Calculated properties

When MgPbGeSnSe4 (space group Imma, no. 74) is calculated with PET-OMat-S (machine-learned potential) (remark: doubtful: the cell and its end members may not have kept one structure), the excess enthalpy over a mechanical mixture of Cmmm MgPb2SnSe4 and Cmmm MgGe2SnSe4 is 19.84 meV per atom.